Mn1 P1, film, in (100) orientation,, ca. 8 Å thick, outermost phosphorus exchanged for arsenic
functional: LDA
electronic density of states near the Fermi level (within about 0.2 eV): 0.730 states/eV per atom
DOS spin polarization near EF: -4.18 %
maximum local spin moment: 2.844 Bohr magnetons

Co1 Fe2 Ni1 (No. 123), (110) facet, 6.1 Å thick film
functional: GGA-PBEsol
electronic density of states near the Fermi level (within about 0.2 eV): 0.937 states/eV per atom
DOS spin polarization near EF: -61.27 %
maximum local spin moment: 2.869 Bohr magnetons

Hf1 Re1 Si1 (No. 189)
functional: r²SCAN
electronic density of states near the Fermi level (within about 0.2 eV): 0.244 states/eV per atom

C1 Mo1 W1 (No. 156), (11-20) facet, 6.1 Å thick film
functional: GGA-PBEsol
electronic density of states near the Fermi level (within about 0.2 eV): 0.818 states/eV per atom

Ag1 Cu1 In4, film, in (100) orientation,, ca. 10 Å thick, outermost indium exchanged for tin
functional: PW91
electronic density of states near the Fermi level (within about 0.2 eV): 0.486 states/eV per atom

Ge1 Ni2 Si1 (No. 31)
functional: AM05
electronic density of states near the Fermi level (within about 0.2 eV): 0.279 states/eV per atom

Al2 Nb1 Ru4 Ti1 (No. 166), (10-10) facet, 6.2 Å thick film
functional: GGA-PBE
electronic density of states near the Fermi level (within about 0.2 eV): 0.656 states/eV per atom

C3 Hf2 Ti1 (No. 71)
functional: GGA-PBEsol
electronic density of states near the Fermi level (within about 0.2 eV): 0.147 states/eV per atom

C1 N1 Nb1 W1 (No. 156), (11-20) facet, 4.4 Å thick film
functional: r²SCAN
electronic density of states near the Fermi level (within about 0.2 eV): 0.738 states/eV per atom

bcc Fe (Im-3m), (111) surface, 4.9 Å film
functional: GGA-PBE
electronic density of states near the Fermi level (within about 0.2 eV): 1.462 states/eV per atom
DOS spin polarization near EF: -7.95 %
maximum local spin moment: 2.740 Bohr magnetons

face-centered cubic Zr, (111) facet, 10.3 Å thick film
functional: GGA-PBE
electronic density of states near the Fermi level (within about 0.2 eV): 1.707 states/eV per atom

C49 TiSi2, (001) facet, 8.9 Å thick film
functional: r²SCAN
remark: doubtful
electronic density of states near the Fermi level (within about 0.2 eV): 0.311 states/eV per atom

Ge1 Pt2 Si1 (No. 11), (010) facet, 7.4 Å thick film
functional: GGA-PBE
electronic density of states near the Fermi level (within about 0.2 eV): 0.419 states/eV per atom

Mg3Sn, (0001) film, about 10 Å thick, with Ag for the outermost Mg
functional: GGA-PBEsol
remark: doubtful
electronic density of states near the Fermi level (within about 0.2 eV): 0.431 states/eV per atom

Nb1 S1 (No. 187)
functional: WC
electronic density of states near the Fermi level (within about 0.2 eV): 0.622 states/eV per atom
average electron speed at the Fermi level: 5.643 10⁵ m/s

Si1 Ti1, film, in (010) orientation,, ca. 8 Å thick, outermost titanium exchanged for zirconium
functional: LDA+SOC
electronic density of states near the Fermi level (within about 0.2 eV): 0.647 states/eV per atom

Mg1 Pb1 (No. 12), (001) facet, 10.7 Å thick film
functional: r²SCAN+rVV10
electronic density of states near the Fermi level (within about 0.2 eV): 0.439 states/eV per atom

FeSi-type PtAl, (001) facet, 7.4 Å thick film
functional: r²SCAN+rVV10
electronic density of states near the Fermi level (within about 0.2 eV): 0.325 states/eV per atom

antifluorite Mg2Sn (No. 225), (110) facet, 11.9 Å thick film
functional: GGA-PBEsol
remark: doubtful
electronic density of states near the Fermi level (within about 0.2 eV): 0.061 states/eV per atom

θ-Al2Cu, (101) facet, 9.5 Å thick film
functional: LDA
electronic density of states near the Fermi level (within about 0.2 eV): 0.403 states/eV per atom

MoSi3C4 (P3m1), (11-20) surface, 7.7 Å film
functional: GGA-PBEsol
electronic density of states near the Fermi level (within about 0.2 eV): 0.306 states/eV per atom

Ge1 Si1 Ti1 (No. 44), (010) facet, 7.0 Å thick film
functional: LDA
electronic density of states near the Fermi level (within about 0.2 eV): 0.617 states/eV per atom

As1 Nb1 P1 Ta1 (No. 44)
functional: optB88-vdW
electronic density of states near the Fermi level (within about 0.2 eV): 0.148 states/eV per atom

HfTaSe4 (P2/m), sheet, 1 layer
functional: optB86b-vdW
remark: doubtful
electronic density of states near the Fermi level (within about 0.2 eV): 0.392 states/eV per atom